Simulation summary

When orthorhombic MoKCsOF5 in Imm2 is calculated with DFT-LDA (remark: doubtful: it includes the strain energy of another functional's geometry), the energy of mixing from Cs2MoOF5 and K2MoOF5 in the I4mm structure is 13.45 meV/atom.